Calculated properties

According to hybrid DFT (HSE06), Mn4Fe2AlPb [I4/mmm, tetragonal] has a net moment of 2.77 μB per atom. At the vdW-DF-cx level, PtNi2Co3 [P4/mmm, tetragonal] shows a net moment of 1.12 μB per atom. According to HISS, ScRhFeCd [F-43m, cubic] has a net moment of 0.60 μB per atom. According to vdW-DF2, spinel nickel germanate (at a pressure of 16 GPa) has a net moment of 0.57 μB per atom. At the r2SCAN+rVV10 level, Ni3Zn [Pm-3m, cubic] shows a net moment of 0.36 μB per atom. According to PBEsol+SOC, Co2IrSi3 [P4/mmm, tetragonal] (lattice fixed to that of Ru2IrSi3) has a net moment of 0.20 μB per atom. According to DFT-PBEsol, PrMn2SiGe [Cmcm, orthorhombic] has a net moment of 1.04 μB per atom. At the HSE06+D3(BJ) level, ZrMoS3Te [P3m1, trigonal] shows a net moment of 0.14 μB per atom.